First-principles data

SevenNet-0 (machine-learned potential) gives Hf3 Pd4 Si4 W1 in Pm, No. 6 a formation energy of -0.8 eV per atom. HISS gives the (010) facet of H1 O1 S1 Y1 in P21/m, No. 11 (9.7 Å film) an electron affinity of 1.5 eV.